monoclinic Zr3Hf3CN3 [Cm], Hf-site Ta (Ta_{Hf}) (next to 3 N), 1/9 substitution; DFT (PBEsol); substitution energy 0.61 eV
rhombohedral VGa3O7 [R3m], Ga-site Ti (Ti_{Ga}), 1/9 substitution; r2SCAN meta-GGA; cell spin magnetic moment 0.997 μ_B; maximum atom-resolved spin moment 0.868 μ_B